Computed values

## Pt₃Co₃Fe₂ (P4mm, tetragonal), +1% strain applied along the [100] axis
r²SCAN results
average DOS within approximately ±0.2 eV of the Fermi level: 0.589 states/eV per atom
spin polarisation in the vicinity of the Fermi level: -50.35 %
maximum spin magnetic moment on a single atom: 3.191 μB

## WCSe, 2D sheet, in-plane strain: +0.75%, biaxial
PBEsol results
average DOS within approximately ±0.2 eV of the Fermi level: 0.300 states/eV per atom
total energy per atom referenced to zero strain: 1.220 meV atom⁻¹
mean normal membrane stress (tension positive): 1.455 N/m

## YbSi (Cmcm), +3% biaxial strain in the (100) plane, other dimensions held
PBE results
remark: doubtful
average DOS within approximately ±0.2 eV of the Fermi level: 0.397 states/eV per atom
average band velocity magnitude at EF: 4.174 10⁵ m/s
total energy per atom referenced to zero strain: 16.64 meV atom⁻¹

## Al₂W (Fm3̄m, cubic), fixed TaAl₂ cell
PBE results
average DOS within approximately ±0.2 eV of the Fermi level: 1.222 states/eV per atom
average band velocity magnitude at EF: 3.372 10⁵ m/s

## Sn₂Ag₂Li₂Sb₃As (Fmm2, orthorhombic), biaxially strained by -1.6% in the (100) plane
PBE results
remark: doubtful
average DOS within approximately ±0.2 eV of the Fermi level: 0.161 states/eV per atom

## Co₆WTa (P6̄m2, hexagonal), biaxially strained by -1.2% in the (112̄0) plane
PBEsol results
average DOS within approximately ±0.2 eV of the Fermi level: 0.914 states/eV per atom
total energy per atom referenced to zero strain: 6.667 meV atom⁻¹

## Mo3Ru5 (Pmm2), +1.5% biaxial strain in the (001) plane
PBE results
average DOS within approximately ±0.2 eV of the Fermi level: 1.074 states/eV per atom
total energy per atom referenced to zero strain: 9.399 meV atom⁻¹
average in-plane stress (tensile positive): 7.070 GPa

## alpha′-InAg₃, at 20 GPa
PBEsol results
remark: doubtful
average DOS within approximately ±0.2 eV of the Fermi level: 0.255 states/eV per atom

## Pt₂SbAs (P6̄m2, hexagonal)
r²SCAN results
remark: doubtful: the average over energy may be far from the value at the Fermi level itself, and can even change the other way
average DOS within approximately ±0.2 eV of the Fermi level: 0.448 states/eV per atom

## MnP-type FeP (Pnma, orthorhombic), biaxially strained by +1.5% in the (001) plane
PBEsol results
remark: doubtful
average DOS within approximately ±0.2 eV of the Fermi level: 0.284 states/eV per atom

## ScGaN2 (P4/mmm), on the lattice of ScInN2
PBE results
remark: doubtful
average DOS within approximately ±0.2 eV of the Fermi level: 0.056 states/eV per atom

## SnInAgCu (P3m1, trigonal), biaxially strained by +3% in the (101̄0) plane
PBEsol results
average DOS within approximately ±0.2 eV of the Fermi level: 0.377 states/eV per atom
average band velocity magnitude at EF: 9.422 10⁵ m/s
total energy per atom referenced to zero strain: 11.48 meV atom⁻¹
average in-plane stress (tensile positive): 2.896 GPa

## PbFe₂ (P6₃/mmc, hexagonal)
AM05 results
average DOS within approximately ±0.2 eV of the Fermi level: 0.998 states/eV per atom
spin polarisation in the vicinity of the Fermi level: -64.85 %
maximum spin magnetic moment on a single atom: 2.630 μB

## VTiZrN (P6̄m2, hexagonal), biaxially strained by -3% in the (0001) plane
vdW-DF2 results
average DOS within approximately ±0.2 eV of the Fermi level: 1.118 states/eV per atom
total energy per atom referenced to zero strain: 28.57 meV atom⁻¹
average in-plane stress (tensile positive): -10.43 GPa

## MoSnNb₂S₈, 2D sheet
PBE results
average DOS within approximately ±0.2 eV of the Fermi level: 0.394 states/eV per atom

## CsCl-type CoFe
PBE results
average DOS within approximately ±0.2 eV of the Fermi level: 0.719 states/eV per atom
average band velocity magnitude at EF: 3.431 10⁵ m/s
spin polarisation in the vicinity of the Fermi level: -61.63 %
maximum spin magnetic moment on a single atom: 2.769 μB
experiment: ordered moment 2.9 μB (for Fe, ordered alloy, neutron diffraction and magnetometer)